[RPA@r²SCAN] Li2H6SO3 (Amm2) (remark: doubtful: the cell and its end members may not have kept one structure): E_mix (ref. LiH3O2 and LiH3S2, both C2/m) = 24.48 meV/atom
[r2SCAN meta-GGA] LiH3SO (C2/m) (remark: doubtful: it includes the strain energy of another functional's geometry): E_mix (ref. LiH3O2 and LiH3S2, both C2/m) = 79.63 meV/atom